According to PET-OMat-S (machine-learned potential), a neutral Mo_Te center in MoTaS3Te in Imm2, no. 44 (relative to the pure elements, supercell of 24 atoms) (remark: doubtful: it includes the strain energy of another functional's geometry) has a formation enthalpy of 2.45 eV.

According to r²SCAN, Sn2CaTe3(11-20) in P-3m1, no. 164 (8.9 Å thick layer) has an electron affinity χ of 3.28 eV.

At the HSE level, Zr8N3O2(110) in C2/m, no. 12 (11.0 Å thick layer) (remark: doubtful: it includes the strain energy of another functional's geometry) shows a surface energy σ of 1.90 J/m².

According to r²SCAN, MoTi3(110) in Imma, no. 74 (9.0 Å thick layer) (remark: doubtful: it includes the strain energy of another functional's geometry) has a surface energy σ of 2.03 J/m².

According to BEEF-vdW, CoTiSi in P-62m, no. 189 has a R at 589 nm of 56.60 %, a n at 589 nm of 3.511, an extinction coefficient κ (λ = 589 nm) of 3.465, a n at 193 nm of 1.843 and an extinction coefficient κ (λ = 193 nm) of 2.021.

At the HISS level, Al2In3AsSb4(100) in C2, no. 5 (19.8 Å thick layer) shows a computed direct gap Eg,dir of 1.494 eV.

Experiment gives NpAs (Fm-3m) an ordered moment of 2.5 μB (for Np, 4.2 K). According to LDA (VWN), CsCl-type NpAs in Pm-3m has a DOS within ~0.4 eV of EF of 2.634 states/eV per atom, a spin polarisation near the Fermi level of 87.55 % and a max. atomic spin moment ms of 3.516 μ_B.

At the BEEF-vdW level, a Zr_Ta center in cubic KTO (1 out of 8) (remark: doubtful) shows a total magnetization of the cell of 0.323 μ_B and a max. atomic spin moment ms of 0.027 μ_B.

According to GGA-PBEsol, Hf substituting for V in Ti2V2GeSi in P4mm (1 in 8) has a ΔE_sub of 0.79 eV.

According to PBEsol+DMFT, 1T-niobium diselenide has a highest long-lived on-site d-electron moment in the paramagnetic (PM) phase of 0.171 μ_B and a largest instantaneous d-shell moment m_inst of 1.708 μ_B.

At the r²SCAN level, the (010) surface of HfMnO4 in P2/c (5.1 Å film) (remark: not the ground state) shows a total magnetic moment per atom of 0.50 μB per atom.

At the DD-RSH-CAM level, a Lu_Sr center in Ca3SrO4 in Pm-3m, no. 221 (1 out of 4) (remark: doubtful) shows a total magnetization of the cell of 0.000 μ_B and a max. atomic spin moment ms of 0.000 μ_B.

At the HSE level, Fe2RuZr3 in P4/mmm, no. 123 shows a total magnetic moment per atom of 0.32 μB per atom.

According to r2SCAN+SOC, BiPd2Ca2(100) in C2/c, no. 15 (4.9 Å thick layer) (remark: doubtful) has a DOS within ~0.2 eV of EF of 0.560 states/eV per atom.

According to optB88-vdW, an Al_Zn center in ZnScMg2 in P4mm, no. 99 (1 out of 8) (remark: doubtful: it includes the strain energy of another functional's geometry) has a ΔE_sub of 0.10 eV.

According to HSE, the (10-10) face of Sc2S3 (scandium(III) sulfide) in R-3c, no. 167 (7.4 Å thick layer) has an ionisation energy of 7.01 eV.

At the GAM level, a two-dimensional (2D) nanosheet of ZnSnS2 (remark: doubtful) shows an electron affinity χ of 3.96 eV.

At the TASK level, Ta2Pt2AlIn in P-4m2 shows a computed bandgap of 1.17 eV.

According to GGA-PBEsol, Ir2Ca3B(100) in C2/c, no. 15 (9.0 Å thick layer) has a surface energy σ of 1.17 J/m².

At the MACE-MPA-0 (machine-learned potential) level, a S_N center in CeLi2N2 in P-3m1, no. 164 (1 out of 12) shows a ΔE_sub of -0.77 eV.

At the HSE level, an Ag_Al center in AlCuPt2 in P4/mmm, no. 123 (1 out of 8) shows a ΔE_sub of 2.86 eV.

According to HLE16, Cd2AgCu3Si2Te8 in C2, no. 5 has an electron band mass of 0.15 mₑ.

At the HSE level, SnInYBr6(11-20) in P312, no. 149 (11.1 Å thick layer) shows a computed direct gap Eg,dir of 3.511 eV.

At the HSE level, AgNiCo3Nb in R3m, no. 160 (remark: doubtful: it includes the strain energy of another functional's geometry) shows a ΔH_mix relative to NbCo4Ag (F-43m) and NbNi4Ag (F-43m) of 1.342 meV per atom.

At the r²SCAN level, a neutral Al_Ru center (8-fold site) in Al4PtRu3 in R-3m, no. 166 (cell size N_atoms = 32) shows an average nearest-neighbor outward relaxation at the defect site of 0.111 Å and a greatest distance moved by any host atom of 0.117 Å.

According to rVV10, a Br_Se center in NbTiSe in P4/nmm, no. 129 (1 out of 8) has a DOS within ~0.4 eV of EF of 0.668 states/eV per atom.

According to HSE12s, a neutral Al_i center in AlAuLu in P31m, no. 157 (cell size N_atoms = 27) has a DOS within ~0.4 eV of EF of 0.271 states/eV per atom.

According to r²SCAN, Al4MgCa in F-43m, no. 216 has a DOS within ~0.4 eV of EF of 0.484 states/eV per atom.

According to TM, a neutral Se_Na center (site 2 of 2) in BeNa2GeSe4 in I-4, no. 82 (cell size N_atoms = 32) has a computed energy gap between occupied and unoccupied states of 0.000 eV.

According to r²SCAN, Ag substituting for Cu in CsCuS4 in P212121 (12.5% Ag) has a computed maximum gap around the Fermi energy of 1.932 eV and a computed energy gap between occupied and unoccupied states of 1.932 eV.

At the HSE level, PuCaO4(11-20) in R-3m, no. 166 (7.7 Å thick layer) shows a max. atomic spin moment ms of 2.697 μ_B.

At the HSE06+D3(BJ) level, a two-dimensional (2D) nanosheet of OsKOBr4 in C2/m, no. 12 (number of layers: 2) (remark: doubtful) shows a DOS within ~0.2 eV of EF of 0.258 states/eV per atom, a spin polarisation near the Fermi level of -27.48 % and a max. atomic spin moment ms of 0.167 μ_B.